## V-Ni-Pt compound VNi6Pt [P-6m2, No. 187]
r2SCAN results
magnetic moment: 0.09 μB per atom

## Sc6PdAl3 [P21/m]
r2SCAN results
magnetic moment: 0.14 μB per atom

## AcHg2F8 (actinium mercury fluoride) [I422, No. 97]
r2SCAN results
magnetic moment: 0.09 μB per atom

## SrPtPuO6 (strontium platinum plutonium oxide) [P-31c, No. 163]
r2SCAN results
magnetic moment: 0.22 μB per atom

## Fe2RhCu [Cmmm]
r2SCAN results
magnetic moment: 1.72 μB per atom

## Ac6CrGe2S14 [P1, No. 1]
r2SCAN+rVV10 results
magnetic moment: 0.00 μB per atom

## K2CuF5 (potassium copper fluoride) [P4/mmm, No. 123]
r2SCAN results
magnetic moment: 0.00 μB per atom

## Fe2Si2O7 [P21/c]
r2SCAN+U results
magnetic moment: 0.00 μB per atom

## Mn-Rh-Pt compound MnRhPt3 [Cmcm, No. 63]
r2SCAN results
magnetic moment: 0.00 μB per atom

## Mn3Cr2Sn(PO4)6 [P1, No. 1]
r2SCAN+U results
magnetic moment: 0.00 μB per atom

## Sr-Ca-Zn compound SrCa3Zn [P21/m, No. 11]
r2SCAN results
magnetic moment: 0.00 μB per atom

## La-Mn-In compound La2MnIn8 [P4/mmm, No. 123]
r2SCAN results
magnetic moment: 0.00 μB per atom